the reaction BBr* → B* + Br* on Mo(110); harmonic transition-state theory on optB88-vdW//rev-vdW-DF2 (remark: the same calculation in rev-vdW-DF2 missed its lab check on barriers); log10 of the forward rate constant in s⁻¹ (200 °C): 11.1; log10 of the forward rate constant in s⁻¹ (300 °C): 11.3; log10 of the forward rate constant in s⁻¹ (400 °C): 11.4; log10 of the backward rate constant in s⁻¹ (300 °C, per site at unit coverages): 4.1
the reaction cyclo[C(CH2CH3)(O)CCHCHCH]* → cyclo[C(CH2CH3)(O)CCCHCH]* + H* on Ru(10-15); harmonic transition-state theory on RPBE//rev-vdW-DF2; log10 of the forward rate constant in s⁻¹ (200 °C): 9.8; log10 of the forward rate constant in s⁻¹ (300 °C): 10.4; log10 of the forward rate constant in s⁻¹ (400 °C): 10.9; log10 of the backward rate constant in s⁻¹ (300 °C, per site at unit coverages): 6.8